{"compound": "Sr2Mg3In2", "space_group": "#12", "method": "r²SCAN", "electrons per atom (filled shells, In 5s)": 1.7, "band centre from the Fermi level (filled shells, In 5s) [eV]": -5.43, "electrons per atom (filled shells, In 5p)": 3.5, "band centre from the Fermi level (filled shells, In 5p) [eV]": -1.67}